Computed values

| crystal | case | theory | remark | result |
|---|---|---|---|---|
| SiO2/4H-SiC(1-100) | Si atom (bonded to 4 O at 1.58 to 1.84 Å; 3.2 Å from the defect's centre; 5.9 Å into the amorphous SiO2 from the other interface) at an O vacancy (charge +2; 4.6 Å into the amorphous SiO2 from the interface) in a stack | PBEsol ΔSCF on HSE06 geometries | atoms' shifts narrowly missed their lab check; one small model of the interface; atoms move off their sites; a final state kept from drawing electrons into an empty level; the frozen core made Si's shifts 12% too large in test molecules; includes this model's interface dipole; not converged with the cell's size | core-level Si 2p binding-energy shift (relative to the mean line inside the 4H-SiC without the defect) 4.56 eV; initial-state part of the Si 2p shift (relative to the mean line inside the 4H-SiC without the defect) 3.08 eV |
| SiO2-covered Si3N4 | Si atom (bonded to 4 N at 1.65 to 1.80 Å; 2.8 Å from the defect's centre; 3.4 Å into the amorphous Si3N4 from the interface) at interstitial O (charge -2; 3.2 Å into the amorphous Si3N4 from the interface) in a stack | r²SCAN ΔSCF on HSE06 geometries | atoms' shifts narrowly missed their lab check; one small model of the interface; not converged with the cell's size; the frozen core made Si's shifts 12% too large in test molecules | core-level Si 2p binding-energy shift (relative to the mean line inside the amorphous Si3N4 without the defect) -1.39 eV |
| fully strained Si0.5Ge0.5 on Si(001) | Si atom (bonded to 3 Si at 2.35 to 2.39 Å; 2.1 Å from the defect's centre; 0.7 Å into the Si0.5Ge0.5 from the interface) at a Si vacancy (charge -1; spin moment 1 μB; 2.1 Å into the Si0.5Ge0.5 from the interface) in a stack | r²SCAN ΔSCF on HSE06 geometries | atoms' shifts narrowly missed their lab check; one small model of the interface; the mean of any spin-split line; includes a move of the unpaired electrons, which photoemission may not show; the frozen core made Si's shifts 12% too large in test molecules | core-level Si 2p binding-energy shift (relative to the same atom without the defect) -0.83 eV |
| SiO2 on (001) silicon (model 3) | Si atom (bonded to 1 O at 1.64 Å, 1 N at 1.71 Å and 2 Si at 2.29 to 2.34 Å; bonded to the added N; 2.5 Å into the Si from the interface) at a regular Si-Si bond with added NH (charge 0; 1.2 Å into the Si from the interface) in a stack | HSE06 ΔSCF | atoms' shifts narrowly missed their lab check; one small model of the interface; the frozen core made Si's shifts 12% too large in test molecules | core-level Si 2p binding-energy shift (relative to the mean line inside the Si without the defect) 0.98 eV |